Simulation summary

| Compound | Space group | Case | Functional | Remark | Result |
|---|---|---|---|---|---|
| bixbyite In2O3 | Ia-3 | lanthanum substituting for indium (La_In), C2-symmetric In site, charge +2, no free-carrier scattering, 1e20 defects/cm³ | HSE06 (partly with r2SCAN force constants) + T-matrix and Boltzmann transport | the same calculation in r2SCAN missed its lab check on dopants that give free carriers; the defect's scattering is probably a little low | mean defect-induced phonon scattering rate at 0.5 THz 0.37 ns⁻¹; mean defect-induced phonon scattering rate at 1 THz 8.2 ns⁻¹; mean defect-induced phonon scattering rate at 1.5 THz 75 ns⁻¹; mean defect-induced phonon scattering rate at 2 THz 130 ns⁻¹; mean defect-induced phonon scattering rate at 3 THz 130 ns⁻¹; mean defect-induced phonon scattering rate at 4 THz 100 ns⁻¹ |
| GaN | - | tungsten substituting for gallium (W_Ga), charge +1, 2 unpaired electrons, no free-carrier scattering, 1e20 defects/cm³ | HSE06 (partly with r2SCAN force constants) + T-matrix and Boltzmann transport | the same calculation in r2SCAN missed its lab check on dopants that give free carriers; the defect's scattering is probably a little low; leaves out scattering by the defect's spin or reorientation; from a small supercell, whose images affect the defect strongly | mean defect-induced phonon scattering rate at 1 THz 0.26 ns⁻¹; mean defect-induced phonon scattering rate at 1.5 THz 2.2 ns⁻¹; mean defect-induced phonon scattering rate at 2 THz 23 ns⁻¹; mean defect-induced phonon scattering rate at 3 THz 170 ns⁻¹; mean defect-induced phonon scattering rate at 4 THz 58 ns⁻¹; mean defect-induced phonon scattering rate at 6 THz 43 ns⁻¹ |